Relaxed structures from a DFT study of In on Sn's site next to Sb on Sn's site in SnO2 (P42/mnm)

They can include metastable forms and reference structures, such as a clean host or a free molecule. Learned potentials proposed many of the starting structures, and made any amorphous part.

A periodic cell (InO80SbSn38, charge +1, net moment 1 μB), relaxed in HSE06:
120
Lattice="9.5091 -4.7546 -6.3757 -4.7546 -9.5091 6.3757 -9.5091 4.7546 -6.3757" pbc="T T T"
O 0.908 -0.907 -11.035
O 1.474 -3.314 -9.558
O -1.412 -1.426 -9.556
Sb 0 -0.004 -9.555
O -3.333 1.474 -9.552
O -3.835 -5.662 -7.978
O -0.907 -3.829 -7.976
O 3.848 -3.83 -7.961
Sn -2.368 -2.399 -7.964
Sn 2.399 -2.393 -7.974
O -3.801 -0.939 -7.975
O 0.907 -0.907 -8.025
O -5.634 0.861 -7.962
O -3.265 -8.038 -6.389
O -1.445 -6.187 -6.373
O 3.305 -6.206 -6.372
Sn -4.756 -4.76 -6.373
Sn 0.012 -4.752 -6.375
Sn 4.766 -4.757 -6.373
O -3.289 -3.307 -6.367
O 1.445 -3.272 -6.379
O 6.24 -3.314 -6.363
O -6.195 -1.467 -6.375
O -1.441 -1.459 -6.381
Sn -4.716 -0.041 -6.363
Sn 0.002 -0.006 -6.388
O -3.297 1.45 -6.392
O -8.073 1.491 -6.386
O -0.938 -8.584 -4.772
O 3.832 -8.588 -4.785
Sn -7.162 -7.104 -4.763
Sn -2.384 -7.13 -4.797
Sn 2.379 -7.131 -4.783
Sn 7.148 -7.146 -4.8
O -3.844 -5.687 -4.772
O 0.931 -5.669 -4.775
O 5.703 -5.681 -4.787
O -5.677 -3.835 -4.785
O -0.905 -3.832 -4.775
O 3.837 -3.831 -4.778
Sn -7.13 -2.377 -4.783
Sn -2.359 -2.39 -4.776
Sn 2.37 -2.368 -4.776
O -8.581 -0.917 -4.791
O -3.803 -0.926 -4.766
O 0.904 -0.902 -4.784
O -5.672 0.919 -4.801
Sn -7.135 2.382 -4.772
O -5.706 -8.562 -4.603
O -1.441 -10.972 -3.183
Sn -0.001 -9.501 -3.186
Sn 4.75 -9.5 -3.192
O -3.341 -8.092 -3.178
O 1.453 -8.05 -3.187
O 6.232 -8.043 -3.197
O -6.247 -6.173 -3.174
O -1.475 -6.23 -3.191
O 3.311 -6.22 -3.188
Sn -0.003 -4.769 -3.185
Sn 4.779 -4.787 -3.201
Sn -9.516 -4.736 -3.185
Sn -4.762 -4.748 -3.187
O -8.054 -3.292 -3.187
O -3.291 -3.303 -3.19
O 1.46 -3.298 -3.171
O -10.969 -1.454 -3.192
O -6.207 -1.451 -3.192
O -1.419 -1.467 -3.174
Sn -9.497 -0.012 -3.189
Sn -4.757 0.006 -3.19
O -3.317 1.473 -3.204
O 0.957 -0.957 -1.676
Sn 2.367 -11.875 -1.603
O 0.913 -10.425 -1.586
O -5.663 -8.608 -1.648
O -0.938 -8.584 -1.599
O 3.836 -8.589 -1.591
Sn -7.16 -7.113 -1.601
Sn -2.384 -7.126 -1.588
Sn 2.381 -7.136 -1.593
O -8.622 -5.672 -1.586
O -3.847 -5.691 -1.601
O 0.931 -5.672 -1.591
O -10.443 -3.818 -1.601
O -5.671 -3.824 -1.593
O -0.927 -3.847 -1.601
Sn 2.477 -2.479 -1.592
Sn -11.886 -2.35 -1.589
Sn -7.124 -2.373 -1.593
Sn -2.393 -2.389 -1.589
O -8.578 -0.918 -1.592
O -3.831 -0.919 -1.6
In 4.663 -14.173 0.047
O 3.312 -10.992 0.012
O -1.483 -10.945 -0.003
Sn -0.014 -9.493 -0.002
O -3.31 -8.061 -0.007
O 1.451 -8.05 0
O -11.009 -6.186 -0.011
O -6.223 -6.21 -0.019
O -1.464 -6.212 0.004
Sn -4.762 -4.762 -0.002
Sn -0.006 -4.755 -0.002
Sn -9.532 -4.725 -0.003
O -8.058 -3.29 -0.001
O -3.306 -3.325 0.001
O -1.455 -1.505 -0.015
O -5.713 -8.555 1.524
O 0.895 -10.421 1.592
O -0.937 -8.585 1.596
Sn -7.167 -7.099 1.58
Sn -2.385 -7.133 1.597
O -8.616 -5.662 1.579
O -3.846 -5.691 1.597
O -0.907 -3.834 1.602
Sn -4.84 -9.424 3.114
O -1.464 -10.963 3.205
O -3.3 -8.077 3.2
O -6.23 -6.19 3.171
O -5.704 -8.563 4.702

A periodic cell (InO80SbSn38), relaxed in HSE06:
120
Lattice="9.5091 -4.7546 -6.3757 -4.7546 -9.5091 6.3757 -9.5091 4.7546 -6.3757" pbc="T T T"
O 0.923 -0.923 -11.016
O 1.474 -3.319 -9.553
O -1.421 -1.418 -9.552
Sb 0 0 -9.561
O -3.323 1.471 -9.553
O -3.829 -5.659 -7.976
O -0.914 -3.815 -7.976
O 3.846 -3.839 -7.961
Sn -2.38 -2.377 -7.963
Sn 2.398 -2.393 -7.975
O -3.83 -0.918 -7.975
O 0.904 -0.902 -8.02
O -5.686 0.926 -7.961
O -3.262 -8.013 -6.369
O -1.439 -6.187 -6.381
O 3.303 -6.212 -6.375
Sn -4.753 -4.762 -6.373
Sn 4.772 -4.766 -6.373
Sn 0.003 -4.746 -6.378
O -3.296 -3.299 -6.371
O 1.447 -3.279 -6.387
O 6.233 -3.313 -6.362
O -6.21 -1.455 -6.377
O -1.451 -1.449 -6.382
Sn -4.756 -0.001 -6.378
Sn 0 0 -6.366
O -3.285 1.444 -6.387
O -8.068 1.476 -6.363
O -0.923 -8.585 -4.764
O 3.832 -8.585 -4.783
Sn -7.136 -7.128 -4.769
Sn -2.373 -7.125 -4.797
Sn 2.377 -7.131 -4.783
Sn 7.127 -7.138 -4.797
O -3.834 -5.676 -4.77
O 0.921 -5.677 -4.783
O 5.676 -5.678 -4.764
O -5.678 -3.833 -4.785
O -0.92 -3.832 -4.78
O 3.834 -3.833 -4.795
Sn -7.132 -2.377 -4.782
Sn -2.377 -2.379 -4.777
Sn 2.379 -2.377 -4.783
O -8.587 -0.92 -4.785
O -3.832 -0.923 -4.788
O 0.923 -0.923 -4.795
O -5.676 0.919 -4.786
Sn -7.128 2.374 -4.769
O -5.679 -8.585 -4.641
O -1.432 -10.979 -3.177
Sn 0.015 -9.517 -3.186
Sn 4.751 -9.504 -3.19
O -3.335 -8.09 -3.177
O 1.459 -8.054 -3.186
O 6.224 -8.036 -3.19
O -6.229 -6.19 -3.177
O -1.471 -6.227 -3.19
O 3.295 -6.209 -3.186
Sn -9.514 -4.751 -3.19
Sn 0.002 -4.759 -3.19
Sn -4.759 -4.748 -3.186
Sn 4.738 -4.746 -3.186
O -8.055 -3.297 -3.189
O -3.304 -3.302 -3.185
O 1.474 -3.325 -3.2
O -10.961 -1.452 -3.185
O -6.209 -1.457 -3.189
O -1.462 -1.463 -3.196
Sn -9.506 -0.005 -3.186
Sn -4.751 -0.002 -3.19
Sn 0 0 -3.185
O -3.323 1.472 -3.2
O 0.943 -0.945 -1.667
Sn 2.389 -11.897 -1.6
O 0.93 -10.434 -1.585
O -5.659 -8.606 -1.645
O -0.926 -8.59 -1.599
O 3.837 -8.583 -1.591
Sn -7.153 -7.115 -1.599
Sn -2.375 -7.131 -1.587
Sn 2.377 -7.131 -1.592
O -8.601 -5.669 -1.586
O -3.842 -5.694 -1.6
O 0.916 -5.68 -1.59
O -10.429 -3.827 -1.599
O -5.685 -3.838 -1.592
O -0.926 -3.849 -1.601
Sn -11.89 -2.374 -1.591
Sn -7.132 -2.377 -1.593
Sn -2.375 -2.38 -1.591
Sn 2.364 -2.366 -1.6
O -8.58 -0.915 -1.592
O -3.836 -0.927 -1.599
O -1.471 -10.952 -0.012
O 3.313 -10.985 0.013
Sn 0 -9.507 -0.002
O -3.304 -8.059 -0.007
O 1.455 -8.053 -0.001
O -10.989 -6.195 0.013
O -6.202 -6.229 -0.011
O -1.459 -6.209 0.004
Sn -4.758 -4.762 -0.002
Sn -9.528 -4.743 0.003
Sn -0.002 -4.746 0.002
O -8.058 -3.296 0.001
O -3.316 -3.321 -0.005
O -1.494 -1.495 0.006
In 0 0.001 -0.011
O 0.921 -10.427 1.59
O -5.678 -8.586 1.58
O -0.923 -8.585 1.588
Sn -7.135 -7.131 1.593
Sn -2.378 -7.129 1.599
O -8.59 -5.675 1.581
O -3.836 -5.676 1.596
O -0.921 -3.832 1.606
O -1.433 -10.98 3.175
O -3.293 -8.045 3.18
O -6.229 -6.184 3.175
O -5.699 -8.563 4.709

A periodic cell (InO80SbSn38, charge +1, net moment 1 μB), relaxed in DD-r2SCAN (24.3% exact exchange):
120
Lattice="9.4416 -4.7208 -6.343 -4.7208 -9.4416 6.343 -9.4416 4.7208 -6.343" pbc="T T T"
O 0.905 -0.905 -10.975
O 1.464 -3.294 -9.508
O -1.398 -1.417 -9.505
Sb 0.002 -0.006 -9.504
O -3.309 1.459 -9.502
O 0.904 -0.905 -7.984
O -3.804 -5.627 -7.936
O -0.9 -3.803 -7.934
O 3.821 -3.803 -7.919
Sn -2.349 -2.386 -7.922
Sn 2.383 -2.377 -7.931
O -3.769 -0.937 -7.933
O -5.592 0.852 -7.92
O -3.241 -7.987 -6.355
Sn 0.004 -0.009 -6.354
O -3.273 1.434 -6.358
O -8.016 1.476 -6.353
O 3.285 -6.163 -6.338
O -1.431 -6.144 -6.339
Sn -4.72 -4.729 -6.339
Sn 0.014 -4.721 -6.34
Sn 4.734 -4.726 -6.339
O -3.265 -3.288 -6.332
O 1.435 -3.252 -6.345
O 6.197 -3.295 -6.329
O -6.146 -1.458 -6.341
O -1.427 -1.45 -6.347
Sn -4.68 -0.045 -6.329
O 3.805 -8.528 -4.76
Sn -2.365 -7.082 -4.771
Sn 2.364 -7.084 -4.757
Sn 7.1 -7.098 -4.774
O 5.667 -5.645 -4.762
O -5.637 -3.809 -4.759
O 3.809 -3.805 -4.752
Sn -7.078 -2.363 -4.757
O -8.515 -0.915 -4.766
O 0.901 -0.9 -4.757
O -5.632 0.913 -4.776
O -0.931 -8.524 -4.746
Sn -7.109 -7.056 -4.737
O -3.813 -5.652 -4.746
O 0.929 -5.633 -4.75
O -0.898 -3.806 -4.75
Sn -2.34 -2.376 -4.749
Sn 2.355 -2.354 -4.749
O -3.772 -0.924 -4.739
Sn -7.084 2.363 -4.747
O -5.666 -8.501 -4.573
O -1.428 -10.895 -3.166
Sn 0 -9.436 -3.168
Sn 4.718 -9.435 -3.175
O -3.317 -8.039 -3.16
O 1.443 -7.998 -3.169
O 6.188 -7.991 -3.18
O -1.46 -6.185 -3.174
O 3.291 -6.177 -3.171
O -6.199 -6.13 -3.156
Sn 4.748 -4.756 -3.184
Sn -9.447 -4.706 -3.167
Sn -4.726 -4.716 -3.169
Sn -0.001 -4.737 -3.167
O -7.997 -3.273 -3.169
O -3.268 -3.285 -3.172
O 1.45 -3.279 -3.153
O -1.403 -1.459 -3.156
O -10.887 -1.444 -3.174
O -6.16 -1.441 -3.174
Sn -9.427 -0.015 -3.171
Sn -4.722 0.004 -3.173
O -3.294 1.459 -3.187
O 0.953 -0.953 -1.664
Sn 2.351 -11.793 -1.593
O 0.909 -10.356 -1.576
O -5.622 -8.547 -1.639
O -0.932 -8.524 -1.589
O 3.808 -8.529 -1.582
Sn -7.105 -7.067 -1.591
Sn -2.364 -7.077 -1.579
Sn 2.366 -7.088 -1.583
O -3.816 -5.655 -1.591
O -8.557 -5.637 -1.577
O 0.928 -5.636 -1.581
O -10.369 -3.792 -1.592
O -5.63 -3.798 -1.583
O -0.92 -3.82 -1.591
Sn 2.463 -2.466 -1.583
Sn -7.071 -2.359 -1.584
Sn -2.374 -2.374 -1.579
Sn -11.799 -2.336 -1.58
O -8.513 -0.916 -1.582
O -3.8 -0.917 -1.591
O -1.47 -10.867 -0.001
O 3.293 -10.916 0.014
Sn -0.013 -9.428 0
O -3.286 -8.008 -0.006
O 1.44 -7.998 0.001
O -6.175 -6.167 -0.018
O -1.449 -6.168 0.006
O -10.927 -6.143 -0.011
Sn -9.463 -4.695 -0.002
Sn -4.726 -4.73 -0.001
Sn -0.004 -4.723 0
O -8.002 -3.271 0
O -3.282 -3.305 0.003
O -1.439 -1.495 -0.014
In 4.628 -14.071 0.05
O -5.673 -8.495 1.516
O 0.892 -10.352 1.585
O -0.931 -8.525 1.589
Sn -7.115 -7.051 1.573
Sn -2.366 -7.085 1.59
O -3.815 -5.655 1.59
O -8.551 -5.626 1.572
O -0.899 -3.807 1.595
Sn -4.806 -9.358 3.098
O -1.45 -10.886 3.191
O -3.276 -8.025 3.185
O -6.182 -6.147 3.156
O -5.665 -8.502 4.678

A periodic cell (InO80SbSn38), relaxed in DD-r2SCAN (24.3% exact exchange):
120
Lattice="9.4416 -4.7208 -6.343 -4.7208 -9.4416 6.343 -9.4416 4.7208 -6.343" pbc="T T T"
O 0.919 -0.919 -10.955
O 1.462 -3.297 -9.501
O -1.408 -1.407 -9.5
Sb 0 0 -9.51
O -3.301 1.458 -9.502
O 0.899 -0.898 -7.978
O -3.799 -5.622 -7.933
O -0.909 -3.786 -7.933
O 3.817 -3.81 -7.918
Sn -2.364 -2.362 -7.92
Sn 2.379 -2.375 -7.931
O -3.8 -0.914 -7.932
O -5.646 0.92 -7.918
O 1.434 -3.257 -6.352
O -3.262 1.431 -6.352
O -3.24 -7.959 -6.334
O 3.282 -6.166 -6.34
O -1.427 -6.142 -6.346
Sn -4.719 -4.729 -6.339
Sn 0.004 -4.713 -6.343
Sn 4.739 -4.732 -6.338
O -3.274 -3.279 -6.337
O 6.188 -3.292 -6.328
O -6.164 -1.444 -6.342
O -1.438 -1.438 -6.348
Sn -4.721 -0.002 -6.343
Sn 0 0 -6.331
O -8.012 1.464 -6.328
O 3.804 -8.523 -4.757
Sn -2.356 -7.075 -4.769
Sn 2.36 -7.081 -4.757
Sn 7.077 -7.087 -4.769
O 0.917 -5.639 -4.757
O -5.639 -3.805 -4.759
O -0.915 -3.804 -4.753
O 3.806 -3.805 -4.768
Sn -7.081 -2.36 -4.756
Sn -2.36 -2.362 -4.75
Sn 2.363 -2.361 -4.756
O -8.523 -0.916 -4.759
O -3.803 -0.919 -4.761
O 0.919 -0.918 -4.769
O -5.637 0.914 -4.759
O -0.917 -8.523 -4.738
Sn -7.085 -7.078 -4.743
O -3.804 -5.638 -4.743
O 5.638 -5.64 -4.737
Sn -7.077 2.358 -4.743
O -5.64 -8.522 -4.612
O -1.42 -10.899 -3.159
Sn 0.016 -9.45 -3.168
Sn 4.719 -9.436 -3.171
O -3.312 -8.035 -3.157
O 1.447 -7.999 -3.168
O 6.178 -7.982 -3.171
O -1.457 -6.18 -3.171
O 3.274 -6.163 -3.168
O -6.182 -6.145 -3.158
Sn -9.445 -4.718 -3.171
Sn -4.724 -4.715 -3.167
Sn 0.002 -4.726 -3.171
Sn 4.705 -4.712 -3.168
O -7.999 -3.276 -3.17
O -3.281 -3.28 -3.166
O 1.462 -3.304 -3.182
O -1.449 -1.451 -3.179
O -10.881 -1.441 -3.166
O -6.163 -1.445 -3.17
Sn -9.438 -0.006 -3.167
Sn -4.717 -0.002 -3.171
Sn 0 0 -3.166
O -3.301 1.46 -3.182
O 0.939 -0.941 -1.658
Sn 2.371 -11.812 -1.59
O 0.926 -10.362 -1.575
O -5.62 -8.544 -1.635
O -0.921 -8.527 -1.589
O 3.809 -8.52 -1.58
Sn -7.1 -7.066 -1.588
Sn -2.357 -7.08 -1.577
Sn 2.36 -7.081 -1.582
O -3.812 -5.655 -1.59
O -8.537 -5.632 -1.575
O 0.912 -5.642 -1.58
O -10.356 -3.798 -1.589
O -5.646 -3.809 -1.582
O -0.921 -3.82 -1.591
Sn -11.806 -2.358 -1.581
Sn -7.081 -2.36 -1.582
Sn -2.357 -2.362 -1.581
Sn 2.35 -2.351 -1.59
O -8.517 -0.911 -1.581
O -3.806 -0.923 -1.589
O -1.459 -10.872 -0.009
O 3.292 -10.905 0.015
Sn 0.001 -9.44 0
O -3.282 -8.004 -0.005
O 1.443 -7.998 0.001
O -6.155 -6.184 -0.009
O -1.446 -6.163 0.006
O -10.908 -6.15 0.015
Sn -9.459 -4.709 0.005
Sn -4.724 -4.728 0
Sn -0.002 -4.713 0.004
O -8.003 -3.275 0.003
O -3.293 -3.299 -0.003
O -1.48 -1.483 0.009
In 0 0 -0.009
O 0.917 -10.356 1.584
O -5.639 -8.523 1.574
O -0.918 -8.523 1.582
Sn -7.083 -7.081 1.587
Sn -2.361 -7.079 1.593
O -8.527 -5.637 1.575
O -3.806 -5.638 1.59
O -0.916 -3.804 1.6
O -1.42 -10.902 3.161
O -3.271 -7.991 3.165
O -6.183 -6.138 3.161
O -5.66 -8.5 4.685

A periodic cell (InO80SbSn38, charge +1, net moment 1 μB), relaxed in HSEsol:
120
Lattice="9.4363 -4.7181 -6.3447 -4.7181 -9.4363 6.3447 -9.4363 4.7181 -6.3447" pbc="T T T"
O 0.904 -0.904 -10.983
O 1.464 -3.292 -9.51
O -1.4 -1.418 -9.508
Sb 0.002 -0.006 -9.508
O -3.306 1.459 -9.505
O 0.903 -0.904 -7.984
O -3.802 -5.623 -7.937
O -0.899 -3.801 -7.936
O 3.82 -3.802 -7.921
Sn -2.349 -2.384 -7.924
Sn 2.382 -2.375 -7.934
O -3.769 -0.934 -7.935
O -5.591 0.855 -7.922
O -3.238 -7.983 -6.357
Sn 0.004 -0.008 -6.355
O -3.269 1.434 -6.359
O -8.013 1.478 -6.354
O 3.282 -6.16 -6.34
O -1.432 -6.141 -6.34
Sn -4.718 -4.726 -6.34
Sn 0.014 -4.718 -6.342
Sn 4.731 -4.723 -6.341
O -3.263 -3.285 -6.334
O 6.193 -3.292 -6.331
O 1.435 -3.249 -6.347
O -6.144 -1.457 -6.343
O -1.428 -1.45 -6.349
Sn -4.679 -0.043 -6.331
O 3.803 -8.524 -4.761
Sn -2.364 -7.079 -4.772
Sn 2.363 -7.079 -4.759
Sn 7.095 -7.093 -4.775
O 0.927 -5.629 -4.751
O 5.663 -5.64 -4.763
O -5.633 -3.808 -4.76
O -0.897 -3.804 -4.751
O 3.808 -3.803 -4.753
Sn -7.073 -2.361 -4.758
Sn -2.339 -2.374 -4.751
Sn 2.354 -2.353 -4.752
O -8.511 -0.913 -4.767
O 0.9 -0.9 -4.759
O -5.628 0.912 -4.777
O -0.929 -8.52 -4.747
Sn -7.104 -7.053 -4.739
O -3.812 -5.648 -4.748
O -3.771 -0.922 -4.74
Sn -7.079 2.362 -4.748
O -5.661 -8.499 -4.583
O -1.428 -10.889 -3.167
Sn 0.001 -9.431 -3.169
Sn 4.716 -9.43 -3.175
O -3.313 -8.032 -3.161
O 1.444 -7.992 -3.17
O 6.184 -7.985 -3.181
O -1.46 -6.183 -3.175
O 3.288 -6.174 -3.171
O -6.196 -6.128 -3.157
Sn 4.743 -4.752 -3.184
Sn -9.441 -4.702 -3.168
Sn -4.724 -4.714 -3.17
Sn -0.002 -4.735 -3.168
O -7.991 -3.27 -3.17
O -3.266 -3.282 -3.173
O 1.447 -3.275 -3.155
O -1.404 -1.461 -3.156
O -10.882 -1.444 -3.175
O -6.157 -1.441 -3.175
Sn -9.422 -0.014 -3.172
Sn -4.719 0.004 -3.173
O -3.291 1.459 -3.187
O 0.951 -0.952 -1.665
Sn 2.351 -11.787 -1.593
O 0.908 -10.349 -1.576
O -5.619 -8.543 -1.638
O -0.93 -8.52 -1.59
O 3.807 -8.525 -1.582
Sn -7.102 -7.063 -1.592
Sn -2.363 -7.073 -1.579
Sn 2.365 -7.083 -1.583
O -3.815 -5.651 -1.592
O -8.554 -5.634 -1.577
O 0.927 -5.631 -1.581
O -10.359 -3.789 -1.592
O -5.626 -3.797 -1.584
O -0.921 -3.821 -1.591
Sn 2.455 -2.458 -1.583
Sn -7.067 -2.357 -1.584
Sn -2.373 -2.374 -1.579
Sn -11.792 -2.335 -1.58
O -8.509 -0.914 -1.582
O -3.799 -0.916 -1.591
In 4.632 -14.069 0.046
O -1.47 -10.861 -0.001
O 3.29 -10.91 0.013
Sn -0.012 -9.423 0
O -3.283 -8.003 -0.005
O 1.44 -7.992 0.001
O -6.171 -6.165 -0.017
O -1.449 -6.166 0.006
O -10.924 -6.137 -0.01
Sn -9.457 -4.692 -0.002
Sn -4.723 -4.728 -0.001
Sn -0.004 -4.72 0
O -7.995 -3.269 0
O -3.28 -3.302 0.003
O -1.438 -1.496 -0.014
O -5.667 -8.493 1.52
O 0.891 -10.346 1.586
O -0.928 -8.521 1.589
Sn -2.365 -7.081 1.591
Sn -7.109 -7.048 1.575
O -3.814 -5.652 1.591
O -8.547 -5.623 1.572
O -0.899 -3.806 1.596
Sn -4.798 -9.357 3.103
O -1.452 -10.878 3.191
O -3.27 -8.02 3.187
O -6.179 -6.144 3.158
O -5.659 -8.499 4.683

A periodic cell (InO80SbSn38), relaxed in HSEsol:
120
Lattice="9.4363 -4.7181 -6.3447 -4.7181 -9.4363 6.3447 -9.4363 4.7181 -6.3447" pbc="T T T"
O 0.918 -0.918 -10.963
O 1.462 -3.294 -9.504
O -1.41 -1.408 -9.504
Sb 0 0 -9.513
O -3.298 1.458 -9.504
O 0.899 -0.897 -7.979
O -3.798 -5.617 -7.935
O -0.907 -3.785 -7.935
O 3.816 -3.809 -7.92
Sn -2.363 -2.36 -7.922
Sn 2.379 -2.374 -7.934
O -3.799 -0.912 -7.934
O -5.642 0.919 -7.92
O 1.434 -3.254 -6.353
O -3.259 1.431 -6.354
O -3.239 -7.955 -6.336
O 3.279 -6.164 -6.342
O -1.428 -6.14 -6.348
Sn -4.716 -4.726 -6.34
Sn 0.003 -4.71 -6.345
Sn 4.736 -4.73 -6.34
O -3.271 -3.276 -6.338
O 6.185 -3.289 -6.329
O -6.161 -1.444 -6.343
O -1.439 -1.438 -6.35
Sn -4.719 -0.002 -6.345
Sn 0 0 -6.333
O -8.006 1.463 -6.33
O 3.803 -8.519 -4.758
Sn -2.354 -7.071 -4.771
Sn 2.359 -7.077 -4.758
Sn 7.073 -7.083 -4.771
O 0.915 -5.635 -4.758
O -5.635 -3.803 -4.76
O -0.913 -3.802 -4.755
O 3.805 -3.803 -4.77
Sn -7.077 -2.359 -4.757
Sn -2.359 -2.361 -4.751
Sn 2.361 -2.359 -4.758
O -8.52 -0.915 -4.76
O -3.802 -0.917 -4.762
O 0.917 -0.917 -4.769
O -5.633 0.912 -4.76
O -0.916 -8.519 -4.739
Sn -7.081 -7.074 -4.744
O -3.803 -5.634 -4.744
O 5.634 -5.635 -4.739
Sn -7.073 2.356 -4.744
O -5.635 -8.519 -4.618
O -1.42 -10.894 -3.16
Sn 0.016 -9.445 -3.168
Sn 4.716 -9.431 -3.172
O -3.308 -8.028 -3.159
O 1.447 -7.994 -3.169
O 6.175 -7.977 -3.172
O -1.457 -6.178 -3.172
O 3.271 -6.16 -3.169
O -6.18 -6.142 -3.16
Sn -9.44 -4.716 -3.172
Sn -4.722 -4.712 -3.168
Sn 0.003 -4.724 -3.172
Sn 4.702 -4.709 -3.168
O -7.994 -3.273 -3.171
O -3.278 -3.277 -3.167
O 1.463 -3.301 -3.182
O -1.449 -1.451 -3.179
O -10.876 -1.441 -3.167
O -6.161 -1.445 -3.171
Sn -9.433 -0.006 -3.168
Sn -4.715 -0.003 -3.172
Sn 0 0 -3.167
O -3.298 1.46 -3.182
O 0.937 -0.939 -1.655
Sn 2.371 -11.806 -1.59
O 0.924 -10.355 -1.575
O -5.617 -8.539 -1.634
O -0.919 -8.524 -1.59
O 3.808 -8.516 -1.58
Sn -7.096 -7.062 -1.589
Sn -2.355 -7.076 -1.577
Sn 2.359 -7.077 -1.582
O -3.811 -5.651 -1.59
O -8.534 -5.627 -1.575
O 0.91 -5.638 -1.58
O -10.349 -3.797 -1.59
O -5.642 -3.809 -1.582
O -0.92 -3.819 -1.591
Sn -11.799 -2.357 -1.581
Sn -7.077 -2.359 -1.583
Sn -2.355 -2.361 -1.581
Sn 2.348 -2.349 -1.59
O -8.513 -0.909 -1.582
O -3.805 -0.921 -1.59
O -1.459 -10.867 -0.009
O 3.289 -10.899 0.015
Sn 0.001 -9.434 0
O -3.279 -7.998 -0.005
O 1.443 -7.992 0.001
O -6.152 -6.182 -0.009
O -1.447 -6.16 0.007
O -10.903 -6.147 0.015
Sn -9.454 -4.706 0.005
Sn -4.721 -4.726 0
Sn -0.002 -4.71 0.005
O -7.997 -3.273 0.003
O -3.29 -3.296 -0.003
O -1.479 -1.482 0.009
In 0 0 -0.009
O 0.915 -10.349 1.584
O -5.635 -8.519 1.575
O -0.916 -8.519 1.583
Sn -7.079 -7.077 1.587
Sn -2.359 -7.075 1.593
O -8.523 -5.633 1.575
O -3.805 -5.634 1.59
O -0.915 -3.802 1.6
O -1.42 -10.897 3.162
O -3.269 -7.985 3.166
O -6.181 -6.135 3.162
O -5.655 -8.497 4.689
